Simulation summary

1. Ni2B in I4/mcm, P = 6 GPa: PBEsol+DMFT largest lasting magnetic moment of any d shell in the paramagnetic regime 0.076 μB, largest unscreened (instantaneous) d-shell local moment 1.036 μB, quasiparticle mass enhancement 1.349
2. CuNiPtSc in Pmmm: PBEsol+DMFT largest lasting magnetic moment of any d shell in the paramagnetic regime 0.028 μB, largest unscreened (instantaneous) d-shell local moment 0.985 μB, quasiparticle mass enhancement 1.102
3. TiO3 in Cmcm: PBEsol+DMFT largest lasting magnetic moment of any d shell in the paramagnetic regime 0.047 μB, largest unscreened (instantaneous) d-shell local moment 1.161 μB
4. BaIrNiAg in R3m: PBEsol+DMFT largest lasting magnetic moment of any d shell in the paramagnetic regime 0.222 μB, largest unscreened (instantaneous) d-shell local moment 1.018 μB, quasiparticle mass enhancement 1.379